Calculated properties

hexagonal FeCN2 [P63/mmc, hexagonal] / HSE (remark: not the ground state; doubtful: the run may have ended in a false, metastable or unconverged electronic or spin state) / theoretical energy gap 0.0 eV
Ti5In6 [Immm], (001) surface, 13.2 Å film / r²SCAN / theoretical energy gap 0.0 eV